Computed values

When hexagonal VTaCO (No. 187) is calculated with GGA-PBEsol (remark: without LO-TO splitting), the maximum zone-center phonon frequency (no LO-TO splitting) is 692 cm-1.